Sr2IrO3, thin film exposing the (100) face, ≈7-Å-thick layer with the outermost Ir substituted by Co, indices in the ordered crystal's lattice basis by HSE06 (remark: doubtful) → vacuum work function 2.7 eV
Ca4AuZn (space group P4/mmm), (110) surface, 10.3 Å film by optB88-vdW → vacuum work function 3.1 eV